compound & case & method & remark & absolute IR intensity A per cell (E-field perpendicular to the surface) [km/mol] \\
\hline
SiO$_2$(101) (α-cristobalite, 4.9 single silanols/nm²) & band of the O-H stretch of hydrogen-bonded OH bonded to Si (one mode per cell) at the reacting site after the step Hf-O-H* + TiCl4 → Hf-O-TiCl3* + HCl (earlier: HfCl4 binds at O-H and loses Cl as HCl, then H2O replaces the grafted group's Cl with OH, releasing HCl (three times)), 1.6 nm² cell & DFT-PBEsol & not checked against measurements; the product may have lower forms & 170 \\